DFT results

Crystal & Case & Functional & Remark & Atoms-in-molecules (AIM) charge on Ru in the ground state [e] & Bader charge on Ru in the core-hole state, including the charge of the hole [e] \\
\hline
clean Ru(0001) & surface Ru atom (bonded to 9 Ru, and to N of the adsorbate; 0.1 Å above the adsorbate-free surface's top heavy atom) beside the adsorbed product of the step NH3 → NH2* + H* (NH3 dissociates at a bond to H), areal coverage of 0.99 per square nanometer & r2SCAN on r2SCAN+rVV10 geometries & the product may have lower forms & 0.14 & -0.15 \\